Computed values

formula & system & method & remark & principal ²⁷Al hyperfine value (smallest in size) [MHz] & principal ²⁷Al hyperfine value (middle in size) [MHz] & principal ²⁷Al hyperfine value (largest in size) [MHz] \\
\hline
aluminium nitride & P_N center, charge +1, spin 1/2, about C3v symmetry, nucleus: Al with 4 N at 1.86 to 1.92 Å, 4.79 Å from the atom with the most spin, mean of 3 alike & HSE & the isotropic part lacks core polarization & 2.21 & 2.45 & 6.61 \\